DFT results

1. Mo3Sb2O12 in Pbcn: r²SCAN volume per atom 19.3 Å³ per atom
2. Zn2SnGeN4 in Pmn2_1: r²SCAN+rVV10 volume per atom 12.3 Å³ per atom